* SrMn2As2 (I4/mmm): DFT (r2SCAN) theoretical density 5.28 g/cc, formation energy with respect to competing phases -117 meV per atom, crystal binding energy relative to isolated atoms 3.72 eV/atom
* AgF6FeRb (Imm2): r2SCAN+U theoretical density 4.15 g/cc, formation energy with respect to competing phases 27 meV per atom